First-principles data

We ran r2SCAN+rVV10 on an AgScP2S6 monolayer with the CuInP2S6 prototype structure (without the polar distortion, at its own equilibrium lattice) (remark: not checked against measurements; it has no polar well) and found that its energy relative to the polar form is -0.01 meV per 10-atom cell. We ran r2SCAN+rVV10 on a CuInP2Se6 monolayer with the CuInP2S6 prototype structure (at +2% biaxial strain, in a form with the mobile ion in the middle plane, moved towards the phosphorus, on the polar form's lattice) (remark: not checked against measurements) and found that its energy relative to the polar form is 151.14 meV per 10-atom cell. We ran r2SCAN+rVV10 on a CuGaP2S6 monolayer with the CuInP2S6 prototype structure (lowest-energy configuration from a 1 × 2 cell search at the polar-phase lattice constants, P21) (remark: not checked against measurements; only roughly relaxed, and may have returned to the polar or another known form) and found that its energy relative to the polar form is -48 meV per 10-atom cell, its magnitude of the electrostatic potential step across it is 0.00 V and its thickness between its outer atomic planes is 3.51 Å. When a CuSbP2Se6 monolayer with the CuInP2S6 prototype structure (in a form with the mobile ion in the middle plane, moved towards the phosphorus, on the polar form's lattice) is calculated with PBEsol (remark: not checked against measurements), the energy relative to the polar form is 40.96 meV per 10-atom cell.